First-principles data

compound & system & theory & remark & result \\
\hline
Ru (0001), bare & reaction Hf(MeCp)2Me2 → Hf(MeCp)2Me* + Me* (Hf(MeCp)2Me2 = dimethylbis(methylcyclopentadienyl)hafnium), lateral cell area: 1.57 nm² & r²SCAN+rVV10 & this method missed its lab check on barriers; a higher saddle may lie on the way; a lower path may exist; the adsorbed molecule has a nearly broken bond & activation barrier (from the adsorbed state) 0.40 eV \\
a-MoO$_{3}$:OH (4.1 nm⁻², Mo native-oxide model) after MoF$_{6}$ chemisorption, O-H* + MoF$_{6}$ → O-MoF$_{5}$* + HF & H2 adsorbed, lateral cell area: 1.46 nm² & ωB97M-V//r²SCAN+rVV10 & not checked against measurements; one patch of a glass that a learned potential made; the precursor's own reaction is doubtful & molecular adsorption energy (negative if bound) -0.09 eV \\
Mo (110), bare & reaction C2H5* + H2 → C2H6 + H* at a full inhibitor layer of iodoethane (bound by EtI → C2H5* + I*; 2.6 per nm²), lateral cell area: 1.54 nm² & rev-vdW-DF2//r²SCAN+rVV10 & r2SCAN+rVV10 missed its lab check on layers' densities and losses & reaction energy (from the separated reactants to the adsorbed products) -0.77 eV; reaction energy (from the separated reactants to the separated products) -0.50 eV; desorption energy of the gaseous product 0.28 eV \\
Ta (110), bare & reaction Hf(NMe2)4 → HfC6H18N3* + C2H5N* + H* (in which further bonds part too; Hf(NMe2)4 = tetrakis(dimethylamido)hafnium), lateral cell area: 1.23 nm² & r²SCAN+rVV10 & - & Bader charge of the reacting Ta atom at the transition state 0.04 e; Bader charge of the reacting Hf atom at the transition state 1.94 e; Bader charge of the reacting N atom at the transition state -1.26 e \\
W (110), bare & reaction AlMe2(OiPr) → AlMe(OiPr)* + Me* (AlMe2(OiPr) = isopropoxodimethylaluminium) at a full inhibitor layer of butanethiol (bound by BuSH → C4H9S* + ½ H2; 6.1 per nm²), supercell area 1.48 nm², p$_{gas}$ = 10 Pa & transition-state theory on rev-vdW-DF2//r²SCAN+rVV10 & not checked against measurements; a higher saddle may lie on the way; from a constrained structure, not a true saddle; the inhibitors move aside, over an unknown barrier; with estimated vibrations & log10 of the rate constant of the reaction from the adsorbed state in s⁻¹ (250 °C) -22.1 \\
a-HfO$_{2}$ slab with 6.7 surface OH per nm² & MoCl5 adsorbed on a full inhibitor layer of trimethoxy(propyl)silane (bound by Si(nPr)(OMe)3 + H* → SiC5H13O2* + CH4O; 2.5 per nm²), lateral cell area: 1.19 nm² & r²SCAN+rVV10 & one patch of a glass that a learned potential made & shortest distance from the molecule's Cl to an inhibitor's H 2.79 Å; height of the precursor's Mo above the undisturbed layer's top heavy atom 1.3 Å; net Bader charge of the adsorbed molecule -0.25 e \\
bare Cu(111) & reaction Si(NCO)4 → Si(NCO)3* + NCO* at a full inhibitor layer of aniline (bound by aniline → C6H6N* + ½ H2; 5.4 per nm²), less one molecule per cell,, 1.48 nm² cell & r²SCAN+rVV10 & a surface atom is drawn up, over an unknown barrier; an unconfirmed saddle & reacting Si-N distance at the transition state 2.49 Å; reacting N-Cu distance at the transition state 2.00 Å \\
amorphous WO3 with 4.1 OH per nm² (a model of tungsten's native oxide), carrying the product of O-H* + Mo(MeCp)(CO)2(NO) → O-Mo(CO)2(NO)* + MeCpH & reaction Mo(CO)2(NO)* + H2 → Mo(CO)(NO)(H2)* + CO, supercell area 1.46 nm², p$_{gas}$ = 10 Pa & transition-state theory on rev-vdW-DF2//r²SCAN+rVV10 & not checked against measurements; an approximate top, which may be no true saddle; includes a rearrangement of the surface; one patch of a glass that a learned potential made; the precursor's own reaction is doubtful & log10 of the net rate per site in s⁻¹, ignoring competing reactions (150 °C) -10.1; log10 of the net rate per site in s⁻¹, ignoring competing reactions (250 °C) -7.2; log10 of the net rate per site in s⁻¹, ignoring competing reactions (350 °C) -5.3; log10 of the net rate per site in s⁻¹, ignoring competing reactions (450 °C) -4.0 \\
TiN(100) (clean surface) & reaction [C2H5S]* + Ru(EtCp)2 → EtCp* + [C2H5S]Ru(EtCp) (Ru(EtCp)2 = bis(ethylcyclopentadienyl)ruthenium) at a full inhibitor layer of ethanethiol (bound by EtSH → C2H5S* + ½ H2; 5.0 per nm²), lateral cell area: 1.78 nm² & rev-vdW-DF2//r²SCAN+rVV10 & not checked against measurements; other bonds change too & reaction energy (from the separated reactants to the separated products) 3.62 eV \\
germanium (100) surface, 2×1 dimer reconstruction, with one hydrogen atom on each dimer atom & reaction MoF6 → MoF5* + F*, supercell area 1.28 nm², p$_{gas}$ = 10 Pa & transition-state theory on r²SCAN+rVV10 & this method missed its lab check on sticking probabilities; a structure isn't fully relaxed; an electron probably moves on adsorption; its electronic state is in doubt; with estimated vibrations & log10 of the prefactor of the reaction from the adsorbed state in s⁻¹ (250 °C) 11.5; log10 of the rate constant of the reaction from the adsorbed state in s⁻¹ (250 °C) -5.3 \\
disordered RuO2 layer on Ru(0001), with 3.8 OH per nm² (a model of ruthenium's native oxide) & reaction O-H* + Ru(EtCp)2 → O-Ru(EtCp)* + EtCpH (Ru(EtCp)2 = bis(ethylcyclopentadienyl)ruthenium) at a full inhibitor layer of aniline (bound by aniline + OH* → C6H6N* + H2O; 3.8 per nm²), less one molecule per cell,, 1.57 nm² cell & r²SCAN+rVV10 & its electronic state is in doubt; one patch of a glass that a learned potential made & reacting H-C distance at the transition state 1.30 Å; reacting Ru-O distance at the transition state 2.08 Å; reacting O-H distance at the transition state 1.26 Å; reacting Ru-C distance at the transition state (shortest of 5) 2.21 Å; reacting Ru-C distance at the transition state (longest of 5) 2.86 Å \\
Cu2O(100) with 5.6 bridging OH per nm² (a model of copper's native oxide), carrying the product of Ru(C6H6)(chd) → C12H13Ru* + H* (by C-H scission, and then H2O leaves to the gas, taking the surface's OH with it) & reaction Ru(chd)(C6H5)* + H2 → RuH(C6H5)(chd·H)*, supercell area 1.43 nm², p$_{gas}$ = 10 Pa & transition-state theory on optB88-vdW//r²SCAN+rVV10 & not checked against measurements; a barrierless path may exist; a lower path may exist; the precursor's own reaction is doubtful; the product can fall back, so it assumes a further step that takes 1 s; with estimated vibrations & log10 of the net rate per site in s⁻¹, ignoring competing reactions (150 °C) -14.2; log10 of the net rate per site in s⁻¹, ignoring competing reactions (250 °C) -10.7; log10 of the net rate per site in s⁻¹, ignoring competing reactions (350 °C) -8.7; log10 of the net rate per site in s⁻¹, ignoring competing reactions (450 °C) -8.6 \\
bare Co(0001) & H2O adsorbed on a full inhibitor layer of ethanol (bound by EtOH → C2H5O* + ½ H2; 5.4 per nm²), 1.47 nm² cell & r²SCAN+rVV10 & this method missed its lab check on layers' densities and losses; includes a rearrangement of the surface & molecular adsorption energy (negative if bound) 0.00 eV \\
wurtzite CoO(0001) with 5.7 bridging OH per nm² (a model of cobalt's native oxide) & reaction [C2H5O]* + Ru(tmm)(CO)3 → [C2H5O]Ru(tmm)(CO)2* + CO (Ru(tmm)(CO)3 = tricarbonyl(trimethylenemethane)ruthenium) at a full inhibitor layer of ethanol (bound by EtOH + OH* → C2H5O* + H2O; 5.7 per nm²), less one molecule per cell,, 1.40 nm² cell, gas at 10 Pa & transition-state theory on optB88-vdW//r²SCAN+rVV10 & not checked against measurements; from a constrained structure, not a true saddle; other bonds change too; the final products' energy is unknown; this method nearly closes the oxide's gap; with estimated vibrations & log10 of the net rate per site in s⁻¹, ignoring competing reactions (150 °C) -33.6; log10 of the net rate per site in s⁻¹, ignoring competing reactions (250 °C) -27.3; log10 of the net rate per site in s⁻¹, ignoring competing reactions (350 °C) -23.0 \\
amorphous Si$_{3}$N$_{4}$ film surface with NH$_{2}$ and NH site densities of 4.3 and 4.3 nm⁻², respectively & reaction [C6H5O]* + HfCl4 → Cl* + [C6H5O]HfCl3 at a full inhibitor layer of phenol (bound by phenol → C6H5O* + H*; 1.7 per nm²), less one molecule per cell,, lateral cell area: 1.16 nm² & r²SCAN+rVV10 & an unconfirmed saddle; one patch of a glass that a learned potential made; the slab has a lower form & reacting Hf-O distance at the transition state 2.01 Å; reacting Cl-Si distance at the transition state 3.42 Å; reacting Hf-Cl distance at the transition state 2.55 Å; reacting O-Si distance at the transition state 5.48 Å \\
NiAl(110) (clean surface) & reaction HfCp(NMe2)3 → C11H22HfN3* + H* (by C-H scission; HfCp(NMe2)3 = (cyclopentadienyl)tris(dimethylamido)hafnium), supercell area 0.92 nm², p$_{gas}$ = 10 Pa & transition-state theory on r²SCAN+rVV10 & this method missed its lab check on sticking probabilities; assumes that the H is carried off; crowded by its periodic images & log10 of the net rate per site in s⁻¹, ignoring competing reactions (150 °C) -0.9; log10 of the net rate per site in s⁻¹, ignoring competing reactions (250 °C) -1.5; log10 of the net rate per site in s⁻¹, ignoring competing reactions (350 °C) -1.9; log10 of the net rate per site in s⁻¹, ignoring competing reactions (450 °C) -2.1 \\